DFT results

r2SCAN+SOC run on Zn₇Pt₄Ca₃ (space group P-1), magnesium on the zinc site (Mg_Zn) (next to 3 Pt and 5 Zn), on 1 of 14 sublattice sites (remark: doubtful: it includes the strain energy of another functional's geometry) finished: energy of substitution = -0.09 eV
PET-OMat-S (machine-learned potential) run on Cu₂BaP₂ (space group Cmme), arsenic on the phosphorus site (As_P) (4-fold site), on 1 of 12 sublattice sites finished: energy of substitution = 0.00 eV
hybrid DFT (HSE06) run on Re2SSeTe2, As substituting for S in a sheet, 1 in 6 (remark: doubtful: the cell isn't fully relaxed) finished: energy of substitution = 1.46 eV
r2SCAN+rVV10 run on Cu2ZnSnS4 (space group Pmn21), Ta substituting for Sn, 1 in 4 (remark: doubtful: it includes the strain energy of another functional's geometry) finished: energy of substitution = -0.54 eV